Computed values

When TiSnSi2O8 (space group P3, No. 143) is calculated with DFT-PBE (remark: doubtful: the cell and its end members may not have kept one structure), the energy of mixing from TiSiO4 and SnSiO4 in the P321 structure is 4.359 meV/atom.